Calculated properties

Mg(HSO4)2·2H2O (P-1) by DFT (r2SCAN) → r2SCAN-calculated ε_inf 2.28